compound & space group & case & experiment & method & result \\
\hline
ordered GaTe$_{0.5}$Se$_{0.5}$ & P$\bar{6}$m2, #187 & - & - & PET-OMat-S+D3(BJ) (machine-learned potential) & elastic constant C$_{44}$ 9.29 GPa \\
CaZrMn4Si4 & C2/m & - & - & r2SCAN & average DOS within approximately ±0.2 eV of the Fermi level 0.495 states/eV per atom; spin polarisation near the Fermi level -22.49 %; maximum local spin moment 2.451 μB \\
Sr$_2$Ni$_7$F$_{18}$ & P$\bar{1}$, #2 & - & - & PBE+U & atomic volume 12 Å3/atom \\
PtPb$_3$P$_2$ & P1, #1 & - & - & PBE & atomic volume 26 Å3/atom \\
cubic K2SnBr6 & Fm-3m & - & - & PBE & Hill-averaged Poisson ratio 0.293; polycrystalline longitudinal elastic wave velocity v$_l$ 2.288 km/s; v$_t$ (polycrystal) 1.238 km/s; Debye temperature derived from elastic moduli 124.9 K \\
InNbO4 & P2/c & - & - & PBE & CBM effective mass 1.13 m₀ \\
CuBF4 & Cmcm & on the lattice of NaBF4 & - & PBE & calculated minimum direct band gap 1.070 eV \\
S & Pm$\bar{3}$m, #221 & +1.5% strain applied along the [111] axis & unstrained S (native sulfur, Fddd): band gap 2.6 eV (approximate) & PBE & calculated E$_g$ 0.0 eV \\
ordered In$_{1.5}$Al$_{0.5}$NAs & C2, #5 & - & - & r2SCAN & crystallographic density D$_x$ 5.853 g/cc; average nearest-neighbor distance ⟨d$_{NN}$⟩ 2.159 Å; length of lattice vector a 11.63 Å; lattice parameter b 5.512 Å; c 5.374 Å; cell angle beta (conventional cell) 115.2 degrees \\
NaAgCl$_2$ & P4/mmm, #123 & - & - & SevenNet-l3i5 (machine-learned potential) & atomic volume 22 Å3/atom \\
MoZrN$_2$ & P6$_3$/mmc, #194 & - & - & MACE-MPA-0 (machine-learned potential) & heat of formation -0.8 eV/atom \\
Ti2Co3Al3 & P-4m2 & +1.5% biaxial strain in the (001) plane & - & RPBE & average DOS within approximately ±0.2 eV of the Fermi level 0.977 states/eV per atom \\
La$_2$PtTiS$_6$ & Fm$\bar{3}$m, #225 & - & - & r2SCAN & heat of formation -1.5 eV/atom \\
Pd2TeSeS2 & - & sheet, +1% biaxial strain in its plane & - & PBE0@PBE & calculated E$_g$ 2.5 eV \\
LiNiGa & P-62m & - & - & PBE & calculated E$_g$ 0.0 eV \\
GdGaO$_3$ & R3c, #161 & - & - & SevenNet-l3i5 (machine-learned potential) & atomic volume 12 Å3/atom \\